Crystal & System & Functional & Remark & Result \\
\hline
Y$_{2}$Si$_{2}$O$_{7}$ in non-crystalline form & reaction Si-O + NH3 → Si-NH2 + H-O of one molecule with one Si-O bond, for cleavage of one typical Si–O bond of length 1.64 Å, Si center bound to 4 O, departing O bound to 1 Si and 2 Y, angles at O of 121° and 128° to the bond & PBE0-D3(BJ) on r2SCAN+rVV10 geometries & the same calculation in r2SCAN+rVV10 missed its lab check on reaction energies; a learned potential made the glass; other bonds change too; the search is unsure in glasses with a metal & ΔE$_{rxn}$ (vs. free molecule + empty glass, negative = favourable) 1.03 eV \\
reaction MoH2Cp2* + H* → MoH2(Cp)* + CpH* on Mo(111) & - & rev-vdW-DF2 & this method puts whole depositions too far uphill; an adsorbate's ring lies on the surface, and has nearly left its metal & ΔE$_{rxn}$ (species adsorbed separately) 0.15 eV \\